{"formula": "BaCaHf2O6", "sg": "Pmm2", "case": "on the lattice of BaCaTi2O6", "xc": "DFT-PBE", "lowest zone-center optical phonon frequency (negative if imaginary) [cm⁻¹]": 89.68, "average high-frequency dielectric constant": 4.413, "mean long-wavelength refractive index": 2.101}
{"formula": "t-tellurium", "xc": "r2SCAN+rVV10", "lowest zone-center optical phonon frequency (negative if imaginary) [cm⁻¹]": 87.87}
{"formula": "WNbO4", "sg": "Cmmm", "xc": "DFT-PBEsol", "lowest zone-center optical phonon frequency (negative if imaginary) [cm⁻¹]": 144.9}
{"formula": "InGaTe2", "sg": "P4/mmm", "xc": "PW91", "lowest zone-center optical phonon frequency (negative if imaginary) [cm⁻¹]": 38.52}
{"formula": "GeSe (germanium(II) selenide)", "case": "freestanding sheet, keeping the SnSe lattice", "xc": "RPBE", "lowest zone-center optical phonon frequency (negative if imaginary) [cm⁻¹]": 67.38}
{"formula": "AsGaInP", "sg": "No. 25", "xc": "PW91", "lowest zone-center optical phonon frequency (negative if imaginary) [cm⁻¹]": 65.29}
{"formula": "BrF6Na", "sg": "No. 148", "xc": "vdW-DF-C09", "lowest zone-center optical phonon frequency (negative if imaginary) [cm⁻¹]": 31.78}
{"formula": "IrNi3Si8", "sg": "No. 65", "xc": "GFN1-xTB (tight binding)", "lowest zone-center optical phonon frequency (negative if imaginary) [cm⁻¹]": -105.8}
{"formula": "CrO4Re", "sg": "No. 71", "xc": "MACE-MPA-0 (machine-learned potential)", "lowest zone-center optical phonon frequency (negative if imaginary) [cm⁻¹]": 121.5}
{"formula": "Ba2O6SnZr", "sg": "No. 123", "xc": "MACE-MPA-0 (machine-learned potential)", "lowest zone-center optical phonon frequency (negative if imaginary) [cm⁻¹]": 72.83}
{"formula": "YScInN3", "sg": "P3m1", "xc": "PET-OMat-S (machine-learned potential)", "lowest zone-center optical phonon frequency (negative if imaginary) [cm⁻¹]": 99.18}
{"formula": "HfO8Si2Sn", "sg": "No. 119", "xc": "DFT-PBE", "lowest zone-center optical phonon frequency (negative if imaginary) [cm⁻¹]": 142.0, "average high-frequency dielectric constant": 3.982, "mean long-wavelength refractive index": 1.995, "refractive index difference n_e − n_o": 0.036}
{"formula": "zircon lutetium vanadate", "xc": "DFT-PBE", "lowest zone-center optical phonon frequency (negative if imaginary) [cm⁻¹]": 99.19}
{"formula": "alpha-titanium", "case": "+1.5% (0001) biaxial strain, out-of-plane dimension fixed", "xc": "DFT-PBE", "lowest zone-center optical phonon frequency (negative if imaginary) [cm⁻¹]": 135.6}
{"formula": "CdI2 (cadmium diiodide)", "sg": "No. 166", "xc": "PBE+D3(BJ)", "lowest zone-center optical phonon frequency (negative if imaginary) [cm⁻¹]": 52.22, "average high-frequency dielectric constant": 5.311, "mean long-wavelength refractive index": 2.304, "refractive index difference n_e − n_o": -0.185, "expt.": "CdI2 (phase not stated): electronic permittivity = 4.6 (in the basal plane, infrared reflectivity), refractive index = 2.7 (at 600 nm), size of the birefringence = 0.3 (single crystal, at 400 nm, approximate, uniaxial negative, near absorption threshold)"}
{"formula": "C15 HfZn2", "sg": "No. 227", "xc": "vdW-DF-cx", "lowest zone-center optical phonon frequency (negative if imaginary) [cm⁻¹]": 99.91}
{"formula": "YGa2", "sg": "P6/mmm", "case": "-3% uniaxial strain along [0001]", "xc": "MACE-MPA-0 (machine-learned potential)", "lowest zone-center optical phonon frequency (negative if imaginary) [cm⁻¹]": 45.83}
{"formula": "BeBrCl", "sg": "No. 55", "case": "uniaxial [001] strain of -3%", "xc": "PBE+D3(BJ)", "lowest zone-center optical phonon frequency (negative if imaginary) [cm⁻¹]": 32.91, "average high-frequency dielectric constant": 2.882, "mean long-wavelength refractive index": 1.698}
{"formula": "CaO6Pb2Te", "sg": "No. 225", "xc": "DFT-PBE", "lowest zone-center optical phonon frequency (negative if imaginary) [cm⁻¹]": -166.5}
{"formula": "PbSi4C5", "sg": "I-4", "xc": "PET-OMat-S (machine-learned potential)", "lowest zone-center optical phonon frequency (negative if imaginary) [cm⁻¹]": 180.6}
{"formula": "Mg6O12STe", "sg": "No. 148", "xc": "DFT-PBEsol", "lowest zone-center optical phonon frequency (negative if imaginary) [cm⁻¹]": 156.3, "average high-frequency dielectric constant": 3.283, "mean long-wavelength refractive index": 1.812, "refractive index difference n_e − n_o": 0.005}
{"formula": "C2LiNa", "sg": "No. 44", "case": "biaxially strained by +2% in the (010) plane", "xc": "PET-OMAD-S (machine-learned potential)", "lowest zone-center optical phonon frequency (negative if imaginary) [cm⁻¹]": 150.8}
{"formula": "BaH3K", "sg": "No. 221", "xc": "SevenNet-0 (machine-learned potential)", "lowest zone-center optical phonon frequency (negative if imaginary) [cm⁻¹]": -561.1}
{"formula": "MgCdTe2", "sg": "R3m", "xc": "DFT-PBEsol", "lowest zone-center optical phonon frequency (negative if imaginary) [cm⁻¹]": 32.01}
{"formula": "Ni2PBr", "sg": "P-4m2", "xc": "PET-OMat-S (machine-learned potential)", "lowest zone-center optical phonon frequency (negative if imaginary) [cm⁻¹]": 106.0}
{"formula": "Ca2FeNbO6", "sg": "No. 123", "xc": "MACE-MPA-0 (machine-learned potential)", "lowest zone-center optical phonon frequency (negative if imaginary) [cm⁻¹]": -94.60}
{"formula": "Sr3Sb4", "sg": "Fdd2", "xc": "MACE-MPA-0 (machine-learned potential)", "lowest zone-center optical phonon frequency (negative if imaginary) [cm⁻¹]": 32.54}
{"formula": "Br4ClLi5", "sg": "No. 139", "xc": "SevenNet-l3i5 (machine-learned potential)", "lowest zone-center optical phonon frequency (negative if imaginary) [cm⁻¹]": -44.11}
{"formula": "AlCd2Mn", "sg": "No. 225", "xc": "DFT-PBEsol", "lowest zone-center optical phonon frequency (negative if imaginary) [cm⁻¹]": 113.0}
{"formula": "Tl3AsSe3 (thallium arsenic selenide)", "sg": "No. 160", "case": "biaxially strained by +2% in the (10-10) plane", "xc": "DFT (r2SCAN)", "lowest zone-center optical phonon frequency (negative if imaginary) [cm⁻¹]": 20.90}
{"formula": "delta′-Al3Li", "xc": "DFT (r2SCAN)", "lowest zone-center optical phonon frequency (negative if imaginary) [cm⁻¹]": 225.0}
{"formula": "hexagonal close-packed osmium", "case": "biaxially strained by +1% in the (11-20) plane", "xc": "DFT-PBEsol", "lowest zone-center optical phonon frequency (negative if imaginary) [cm⁻¹]": 158.3}